DFT results

Q: What does mTASK give for tetragonal lithium aluminum selenide in I4/mcm?
A: The directionally averaged hole effective mass (harmonic mean) is 0.668 m_e.

Q: What does DFT (r2SCAN) give for TiIrZnAl in F-43m?
A: The directionally averaged hole effective mass (harmonic mean) is 0.623 m_e.

Task: estimate the TASK result for LuGaO3 in R32.
Answer: directionally averaged hole effective mass (harmonic mean) 1.992 m_e

Task: estimate the DFT (PBEsol) result for LiIrS2 in P3m1.
Answer: directionally averaged hole effective mass (harmonic mean) 0.944 m_e, polycrystalline shear modulus in the Voigt-Reuss-Hill approximation 20.44 GPa, Hill-averaged Young's modulus 56.35 GPa, c11 178.2 GPa and c12 69.77 GPa

Task: estimate the revTPSS result for rhombohedral Ag2CaSrCl6 in R3 (remark: doubtful).
Answer: directionally averaged hole effective mass (harmonic mean) 1.589 m_e

Task: estimate the DFT (r2SCAN) result for orthorhombic strontium metaborate in Cccm.
Answer: directionally averaged hole effective mass (harmonic mean) 2.208 m_e

Q: What does DFT (r2SCAN) give for hexagonal SrSn3O4 in P-62c?
A: The directionally averaged hole effective mass (harmonic mean) is 0.877 m_e.

Q: What does DFT (r2SCAN) give for monoclinic Ir2Bi2SeS in P21 (remark: doubtful)?
A: The directionally averaged hole effective mass (harmonic mean) is 0.365 m_e.

Q: What does DFT (r2SCAN) give for tetragonal Ga7P2As2Sb3 in I-4m2?
A: The directionally averaged hole effective mass (harmonic mean) is 0.104 m_e.

Q: What does DFT (PBEsol) give for rhombohedral Cd4ZnTe5 in R3m?
A: The directionally averaged hole effective mass (harmonic mean) is 0.148 m_e.

Task: estimate the BLYP result for monoclinic Sn6S3TeSe2 in Cm (remark: doubtful: it relaxed to a cell whose proportions differ from the given one's by over 8%).
Answer: directionally averaged hole effective mass (harmonic mean) 0.444 m_e and alloy formation enthalpy from the Cm parent compounds Sn2STe and Sn2SSe 3.130 meV per atom

Task: estimate the DFT (r2SCAN) result for monoclinic MgZn5CdS7 in Cm.
Answer: directionally averaged hole effective mass (harmonic mean) 0.526 m_e

Q: What does DFT (r2SCAN) give for Ca2BiI in R-3m?
A: The directionally averaged hole effective mass (harmonic mean) is 0.433 m_e.

Q: What does DFT (PBEsol) give for monoclinic Sr6Te3S2Se in C2?
A: The directionally averaged hole effective mass (harmonic mean) is 0.411 m_e, the polycrystalline shear modulus in the Voigt-Reuss-Hill approximation is 25.94 GPa, the Hill-averaged Young's modulus is 64.28 GPa, the maximum phonon frequency at Γ (simulation cell) is 205.9 cm^-1, the alloy formation enthalpy from the C2/m parent compounds Sr6S5Se and Sr6Te5Se is 35.49 meV per atom and the ν_VRH is 0.239.

Q: What does DFT (PBEsol) give for tetragonal Al5P4As in I-4m2?
A: The directionally averaged hole effective mass (harmonic mean) is 0.343 m_e, the polycrystalline shear modulus in the Voigt-Reuss-Hill approximation is 44.44 GPa, the Hill-averaged Young's modulus is 113.3 GPa, the c11 is 152.3 GPa and the c12 is 35.82 GPa.

Task: estimate the DFT (PBEsol) result for cubic K2ZrTeO6 in Fm-3m (remark: doubtful).
Answer: directionally averaged hole effective mass (harmonic mean) 1.421 m_e

Task: estimate the mBEEF result for Ba2SrO3 in Cmcm (remark: doubtful).
Answer: directionally averaged hole effective mass (harmonic mean) 0.959 m_e

Q: What does DFT (PBEsol) give for rhombohedral LuIrF6 in R-3 (remark: doubtful)?
A: The directionally averaged hole effective mass (harmonic mean) is 4.274 m_e.

Q: What does r²SCAN+rVV10 give for triclinic LaLu3S8 in P1?
A: The directionally averaged hole effective mass (harmonic mean) is 1.028 m_e.

Q: What does LAK give for tetragonal MgLuNO in P4/mmm?
A: The directionally averaged hole effective mass (harmonic mean) is 0.333 m_e.

Task: estimate the DFT (PBEsol) result for Cs2ThI4Br2 in C2/m (remark: doubtful).
Answer: directionally averaged hole effective mass (harmonic mean) 1.302 m_e

Q: What does DFT-LDA give for Ba4TeSe3 in R-3m?
A: The directionally averaged hole effective mass (harmonic mean) is 0.528 m_e.

Task: estimate the DFT-LDA result for tetragonal BiGaO2S in P4mm.
Answer: directionally averaged hole effective mass (harmonic mean) 0.659 m_e, polycrystalline shear modulus in the Voigt-Reuss-Hill approximation 46.63 GPa, Hill-averaged Young's modulus 123.2 GPa, c11 195.2 GPa and c12 130.8 GPa

Task: estimate the DFT (r2SCAN) result for monoclinic LiCuP2 in C2/m (remark: doubtful: the gap is so narrow that the bands may be inverted).
Answer: directionally averaged hole effective mass (harmonic mean) 0.462 m_e